Compound & Space group & Case & Method & Remark & Result \\
\hline
intermetallic Y$_2$AuAg$_3$ & P4mm & (110) surface plane, 10.4 Å slab & SOGGA & doubtful & electronic density of states near the Fermi level (within about 0.2 eV) 0.614 states/eV per atom \\
Y$_6$Ge$_3$Se$_2$Te & C2/m & - & r2SCAN & - & lattice constant a 18.31 Å; b 4.175 Å; unit-cell parameter c 8.421 Å \\
RbNbOBr$_4$ & C2 & Ba substituting for Rb, 1 out of 4 & MGGAC & - & calculated widest gap in the density of states around E$_F$ 1.911 eV; calculated E$_{LUMO}$ − E$_{HOMO}$ 0.000 eV \\
intermetallic Co$_2$PdNi$_5$ & R3m & (11$\bar{2}$0) surface plane, 6.3 Å slab & PBEsol & - & net spin moment 0.92 Bohr magnetons per atom \\
GeSi$_4$C$_5$ & C2 & neutral C antisite on the Si site (3-fold site), pure-element reservoirs, 40-atom supercell & BLYP & doubtful: it includes the strain energy of another functional's geometry & energy of formation 1.43 eV \\
Hf$_3$MoC$_2$Si$_2$ & P3m1 & neutral missing Hf atom (site 3 of 3), pure-element reservoirs, 32-atom supercell & SOGGA & doubtful: it includes the strain energy of another functional's geometry & energy of formation 5.43 eV \\
Bi2SSe2 & R3m & sheet, 3 layers & r²SCAN+rVV10 & - & cleaving energy 0.31 J/m^2 \\
BSeS & P$\bar{1}$ & As substituting for Se, 1 out of 12 & r²SCAN+D3(BJ) & - & lattice constant a 4.076 Å; b 5.702 Å; unit-cell parameter c 6.319 Å; average nearest-neighbor distance at the doped site 2.001 Å; volumetric strain based on volume per atom -0.267 % \\
CdSb$_2$ (cadmium antimonide) & P$\bar{3}$m1 & (0001) surface plane, 5.5 Å slab & r2SCAN & doubtful & electronic density of states near the Fermi level (within about 0.2 eV) 0.782 states/eV per atom \\
Ba$_2$IrO$_6$ (barium iridium oxide) & Fm$\bar{3}$m & (110) surface plane, 5.7 Å slab & HSE06 & - & electronic density of states near the Fermi level (within about 0.2 eV) 0.488 states/eV per atom \\
intermetallic SrCaPtAu & - & thin film exposing the (110) face, ca. 8 Å thick, outermost gold exchanged for silver & PBEsol & - & electronic density of states near the Fermi level (within about 0.2 eV) 0.431 states/eV per atom \\
intermetallic Ca$_2$MgZn$_4$Al$_3$ & P$\bar{4}$m2 & neutral missing Zn atom (site 1 of 3), pure-element reservoirs, 30-atom supercell & r2SCAN & doubtful & energy of formation 1.12 eV \\